Task: estimate the r2SCAN meta-GGA result for pyrite-type ruthenium disulphide [Pa-3] (at 3 GPa).
Answer: ν_H 0.219, polycrystalline longitudinal elastic wave velocity v_l 7.796 km/s, transverse sound velocity v_t of the polycrystalline aggregate 4.675 km/s and Debye temperature Θ_D from the average sound velocity 629.4 K

Task: estimate the mBEEF result for ordered Sn0.5Ge0.5 [P6_3mc] (-1% [0001] uniaxial strain).
Answer: electronic DOS in a window of about ±0.2 eV centered on the Fermi energy 0.032 states/eV per atom

Q: What does DFT-LDA give for ZnLiNaSe2 [P3m1]?
A: The lowest zone-center optical phonon frequency (negative if imaginary) is 77.67 1/cm.

Q: What does HSE06 hybrid DFT give for Nb2TiCN2 [P3m1]?
A: The calculated energy band gap is 0.00 eV.

Q: What does r2SCAN meta-GGA give for SnHgCu2Se3Te [Cm] (ε_biax = -0.5% in the (010) plane)?
A: The cell parameter a is 8.398 Å, the length of lattice vector b is 8.465 Å, the cell length c is 7.150 Å, the volumetric mass density is 6.503 g/cm^3, the mean nearest-neighbour distance is 2.491 Å and the minimum first-shell distance around Se is 2.407 Å.

Task: estimate the PET-MAD-S 1.6 (machine-learned potential) result for B4P2AsSb [Pmm2].
Answer: mean atomic volume 13.6 Å3/atom

Q: What does r2SCAN meta-GGA give for CuGaSe2 [P3m1]?
A: The electronic DOS in a window of about ±0.2 eV centered on the Fermi energy is 0.132 states/eV per atom.

Task: estimate the HSE06 hybrid DFT result for gallium orthoniobate [I-4m2].
Answer: formation energy from the elements -2.41 eV atom⁻¹

Q: What does r2SCAN meta-GGA give for TlRbKI3 [C2/c] (remark: doubtful)?
A: The m_h* (harmonic average over directions) is 1.018 m_0.

Q: What does PET-OMat-S (machine-learned potential) give for ordered MgTe0.75Se0.25 [P6_3mc]?
A: The energy relative to the composition-weighted average of MgTe and MgSe in their P63mc forms is 7.651 meV/atom.

Q: What does r2SCAN+D3(BJ)-ATM+SOC give for HfTaGe [Ima2]?
A: The formation energy from the elements is -0.55 eV atom⁻¹.

Task: estimate the r2SCAN+D4 result for ZnMg5SSe2Te3 [Pm].
Answer: relative permittivity ε_r (electronic contribution, averaged over directions) 4.985 and polarization-averaged long-wavelength refractive index 2.233